Computed values

* Hf5ZrRu4 (P4/mmm): r²SCAN ⟨q_Bader⟩(Hf) 1.26 e, ⟨q_Bader⟩(Zr) 0.29 e, ⟨q_Bader⟩(Ru) -1.63 e